DFT results

amorphous SiO2 with 4.1 OH per nm², reaction O-H* + MoO2Cl2 → O-MoO2Cl* + HCl at a full inhibitor layer of (dimethylamino)dimethyl(octyl)silane (bound by SiMe2(nOct)(NMe2) + H* → SiC10H23* + C2H7N; 2.8 per nm²), 1.45 nm² cell by r2SCAN+rVV10 (remark: not checked against measurements; an unconfirmed saddle; one patch of a glass that a learned potential made; the slab has a lower form) => ΔE‡ relative to the separated reactants 1.37 eV, Ea from the adsorbed state 2.04 eV
bare TiN(100), tricarbonyl(trimethylenemethane)ruthenium adsorbed on a full inhibitor layer of acetone (bound by acetone → C3H5O* + ½ H2; 3.4 per nm²), 1.78 nm² cell, gas at 10 Pa by transition-state theory on r2SCAN+rVV10 (remark: not checked against measurements; its electronic state is in doubt; with estimated vibrations) => log10 of the equilibrium fractional coverage of the molecular (non-dissociated) precursor state at 250 °C, ignoring its reactions -9.4
amorphous HfO2 with 6.7 OH per nm², trichloro(cyclopentadienyl)hafnium adsorbed on a full inhibitor layer of butanethiol (bound by BuSH + OH* → C4H9S* + H2O; 3.3 per nm²), less one molecule per cell,, 1.19 nm² cell by transition-state theory on ωB97M-V//r2SCAN+rVV10 (remark: not checked against measurements; one patch of a glass that a learned potential made; with estimated vibrations) => Arrhenius activation energy of molecular desorption at 250 °C 1.68 eV, 150 °C rate constant for desorption as the intact molecule, as log10(k/s⁻¹) -1.5, 250 °C rate constant for desorption as the intact molecule, as log10(k/s⁻¹) 2.3, 350 °C rate constant for desorption as the intact molecule, as log10(k/s⁻¹) 4.9
clean Mo(110) surface, H2 adsorbed on a full inhibitor layer of methanesulfonic acid (bound by MeSO3H → CH3SO3* + ½ H2; 5.9 per nm²), 1.54 nm² cell, gas at 10 Pa by transition-state theory on r2SCAN+rVV10 (remark: this method missed its lab check on layers' densities and losses) => log10 of the equilibrium fractional coverage of the molecular (non-dissociated) precursor state at 250 °C, ignoring its reactions -8.0
amorphous Al2O3 surface with an OH density of 7.2 nm⁻², reaction O-H* + ZnEt2 → O-ZnEt* + C2H6 (ZnEt2 = diethylzinc) at a full inhibitor layer of aniline (bound by aniline + OH* → C6H6N* + H2O; 4.5 per nm²), 1.11 nm² cell by ωB97M-V//r2SCAN+rVV10 (remark: not checked against measurements; one patch of a glass that a learned potential made; the slab has a lower form) => ΔE‡ relative to the separated reactants 1.37 eV, Ea from the adsorbed state 1.91 eV, TS energy on the inhibited surface relative to that on the uninhibited surface, each at its best site 1.94 eV, reaction energy from the separated reactants to the adsorbed products -1.35 eV, reaction energy from the separated reactants to the separated products -1.10 eV
clean W(110) surface, reaction [C4H9S]* + LaCp3 → C5H5* + [C4H9S]La(C5H5)2 (LaCp3 = tris(cyclopentadienyl)lanthanum) at a full inhibitor layer of butanethiol (bound by BuSH → C4H9S* + ½ H2; 6.1 per nm²), less one molecule per cell,, 1.48 nm² cell, gas at 10 Pa by transition-state theory on r2SCAN+rVV10 (remark: not checked against measurements; from a constrained structure, not a true saddle; the reference layer relaxed to a lower form; with estimated vibrations) => log10 of the forward prefactor in s⁻¹ at 250 °C, with the adsorbed state as the initial state 11.0, log10 of the first-order rate constant for reaction of the adsorbed species, in s⁻¹, at 250 °C -30.6
clean Cu(100) surface, RuO4 adsorbed, 1.01 nm² cell, gas at 10 Pa by transition-state theory on r2SCAN+rVV10 => log10 of the equilibrium fractional coverage of the molecular (non-dissociated) precursor state at 250 °C, ignoring its reactions 0.0
clean Pt(111) surface, reaction [C4H7O]* + Hf(NMe2)4 → NMe2* + [C4H7O]Hf(NMe2)3* (Hf(NMe2)4 = tetrakis(dimethylamido)hafnium) at a full inhibitor layer of butanal (bound by butanal → C4H7O* + ½ H2; 5.4 per nm²), less one molecule per cell,, 1.67 nm² cell, gas at 10 Pa by transition-state theory on rev-vdW-DF2//r2SCAN+rVV10 (remark: not checked against measurements; from a constrained structure, not a true saddle; the product can fall back, so it assumes a further step that takes 1 s; the reference layer relaxed to a lower form; with estimated vibrations) => log10 of net reaction events per site per second at 150 °C, disregarding competing reactions -27.9, log10 of net reaction events per site per second at 250 °C, disregarding competing reactions -26.1, log10 of net reaction events per site per second at 350 °C, disregarding competing reactions -24.8
GaN(0001) with 3/4 ML OH and 1/4 ML H2O on the top-layer Ga atoms, reaction O-H* + HfCl4 → O-HfCl3* + HCl, 1.05 nm² cell, gas at 10 Pa by transition-state theory on HSE06-D3(BJ)//r2SCAN+rVV10 (remark: r2SCAN+rVV10 missed its lab check on sticking probabilities; a lower path may exist; includes a surface proton's move; other bonds change too; the polar slab has an unscreened field; the slab has a lower form) => log10 of net reaction events per site per second at 150 °C, disregarding competing reactions 4.2, log10 of net reaction events per site per second at 250 °C, disregarding competing reactions 4.1, log10 of net reaction events per site per second at 350 °C, disregarding competing reactions 4.1, log10 of net reaction events per site per second at 450 °C, disregarding competing reactions 4.0
bare NiSi(010), in the setting Pnma, whose b is the shortest axis, reaction MoO2Cl2 → MoO2Cl2* (between the inhibitors) at a full inhibitor layer of butanethiol (bound by BuSH → C4H9S* + H*; 4.4 per nm²), less one molecule per cell,, 1.13 nm² cell, gas at 10 Pa by transition-state theory on optB88-vdW//r2SCAN+rVV10 (remark: not checked against measurements; from a constrained structure, not a true saddle; the reference layer relaxed to a lower form; the slab has a lower form; the top may be a constrained point on the way into the layer; with estimated vibrations) => log10 of the first-order rate constant for reaction of the adsorbed species, in s⁻¹, at 400 °C 9.1
monoclinic ZrO2(-111), hydroxylated (4.5 bridging OH per nm²), reaction O-H* + Zr(NMe2)4 → O-Zr(NMe2)3* + HNMe2 (Zr(NMe2)4 = tetrakis(dimethylamido)zirconium) at a full inhibitor layer of aniline (bound by aniline + OH* → C6H6N* + H2O; 2.3 per nm²), less one molecule per cell,, 1.33 nm² cell, gas at 10 Pa by transition-state theory on optB88-vdW//r2SCAN+rVV10 (remark: not checked against measurements; other bonds change too; with estimated vibrations) => log10(k_−1/s⁻¹) for the reverse step at 250 °C 11.8, log10 of the reaction probability at 250 °C 0.0
Mo native oxide, modeled as a-MoO3 with 4.1 OH/nm², tricarbonyl(trimethylenemethane)ruthenium adsorbed on a full inhibitor layer of aniline (bound by aniline + OH* → C6H6N* + H2O; 2.7 per nm²), 1.46 nm² cell, gas at 10 Pa by transition-state theory on rev-vdW-DF2//r2SCAN+rVV10 (remark: not checked against measurements; one patch of a glass that a learned potential made; with estimated vibrations) => log10 of the equilibrium fractional coverage of the molecular (non-dissociated) precursor state at 250 °C, ignoring its reactions -7.8